DFT results

B-doped diamond (C) with a dopant concentration of 10^17.5 cm⁻³, annealed at 600 °C after growth at 1700 °C and a hydrogen pressure of 10^−1 bar | Our DFT code (r²SCAN) (remark: hydrogen from H2 or its compound with the anion, whichever gives it the lower chemical potential) | log10 of the hole concentration in cm⁻³ 16.42 | log₁₀ of the solute saturation concentration in cm⁻³ 20.28 | chemical-potential supersaturation -2.20 eV
crystal of silicon grown at 1200 °C with gallium impurities at a density of 10^19.45 cm⁻³ | VASP (PBEsol with hybrid band edges) | log10 of the hole concentration in cm⁻³ 19.45 | acceptor binding energy 0.0431 eV | chemical-potential supersaturation -0.309 eV
MoS2, doped with 10^20.5 cm⁻³ Nb, grown at 1100 °C with anion share 0.8 and 10^−1.5 bar of hydrogen, annealed at 475 °C | VASP (PBEsol) (remark: hydrogen from H2 or its compound with the anion, whichever gives it the lower chemical potential) | log10 of the hole concentration in cm⁻³ 20.50 | acceptor binding energy 0.0980 eV | log₁₀ of the solute saturation concentration in cm⁻³ 20.95 | chemical-potential supersaturation -0.343 eV
crystal of germanium grown at 800 °C with gallium impurities at a density of 10^20.08 cm⁻³ | HSE (25% exact exchange in Si, 33% in Ge) defect energies in mass action | log10 of the hole concentration in cm⁻³ 20.08 | chemical-potential supersaturation -0.384 eV
silicon grown at 1200 °C under a hydrogen partial pressure of 10^0 bar with gallium and tin concentrations of 10^19.58 and 10^20 cm⁻³ respectively | HSE (25% exact exchange in Si, 33% in Ge) defect energies with mass action | log10 of the hole concentration in cm⁻³ 19.58
annealed B-doped Si (B content 10^20.25 cm⁻³, growth temperature 500 °C, hydrogen pressure during growth 10^0 bar, annealing temperature 500 °C) | VASP (PBEsol with hybrid band edges) | log10 of the hole concentration in cm⁻³ 20.24 | log10 of the compensating charge density in e/cm³ 12.03 | chemical-potential supersaturation 0.757 eV
GaAs incorporating 40% AlAs and 10^18.2 magnesium atoms per cm³, grown at 500 °C with anion share 0.85 under a hydrogen pressure of 10^−1 bar and subsequently heat-treated at 400 °C | Our DFT code (r²SCAN) | log10 of the hole concentration in cm⁻³ 18.06 | acceptor binding energy 0.0377 eV | log10 of the compensating charge density in e/cm³ 12.97 | chemical-potential supersaturation -0.0817 eV
4H-SiC, doped with 10^18.55 cm⁻³ B, grown at 2000 °C with anion share 1 | VASP (PBEsol) | log10 of the hole concentration in cm⁻³ 17.85 | log10 of the compensating charge density in e/cm³ 14.52 | chemical-potential supersaturation -0.790 eV
InAs incorporating 47% GaAs and 10^16.1 magnesium atoms per cm³, grown at 750 °C with anion share 0.2 under a hydrogen pressure of 10^−1 bar and subsequently heat-treated at 400 °C | VASP (PBEsol) | log10 of the hole concentration in cm⁻³ 18.05 | acceptor binding energy 0.0173 eV | log₁₀ of the solute saturation concentration in cm⁻³ 19.62 | chemical-potential supersaturation -0.892 eV
SnS containing 10^18.6 Na atoms/cm³, grown at 400 °C and anion richness 1 (0 = anion-poor, 1 = anion-rich) | HSE (33% exact exchange) defect energies in mass action | log10 of the hole concentration in cm⁻³ 18.82 | log10 of the compensating charge density in e/cm³ 12.68 | log₁₀ of the solute saturation concentration in cm⁻³ 19.45 | chemical-potential supersaturation -0.206 eV
ZnTe containing 10^16.7 Cu atoms/cm³, grown at 925 °C and anion richness 0.79 (0 = anion-poor, 1 = anion-rich) | Our DFT code (r²SCAN) | log10 of the hole concentration in cm⁻³ 18.92 | acceptor binding energy 0.0873 eV | log10 of the compensating charge density in e/cm³ 12.03 | log₁₀ of the solute saturation concentration in cm⁻³ 20.52 | chemical-potential supersaturation -1.33 eV
WS$_{2}$–WSe$_{2}$ alloy (17% WSe$_{2}$) doped with Nb to 10^20.49 cm⁻³ and grown at 1100 °C at anion share 0.9 | VASP (PBEsol with hybrid band edges) | log10 of the hole concentration in cm⁻³ 20.49 | chemical-potential supersaturation -0.0697 eV
WS$_{2}$ containing 10^20.67 Ta atoms/cm³, grown at 1100 °C and anion richness 0.85 (0 = anion-poor, 1 = anion-rich) | VASP (PBEsol) | log10 of the hole concentration in cm⁻³ 20.67 | chemical-potential supersaturation -0.194 eV
BAs containing 10^18.75 Be atoms/cm³, grown at 900 °C and anion richness 1 (0 = anion-poor, 1 = anion-rich) | Our DFT code (r²SCAN) | log10 of the hole concentration in cm⁻³ 18.75 | chemical-potential supersaturation -0.358 eV
InSe containing 10^17.6 Zn atoms/cm³, grown at 350 °C and anion richness 0.75 (0 = anion-poor, 1 = anion-rich) | VASP (PBEsol with hybrid band edges) | log10 of the hole concentration in cm⁻³ 14.83
GaAs, doped with 10^19 cm⁻³ Be, grown at 1000 °C with anion share 0.7 | Our DFT code (r²SCAN) | log10 of the hole concentration in cm⁻³ 19.00 | log10 of the compensating charge density in e/cm³ 15.26 | log₁₀ of the solute saturation concentration in cm⁻³ 20.72 | chemical-potential supersaturation -0.978 eV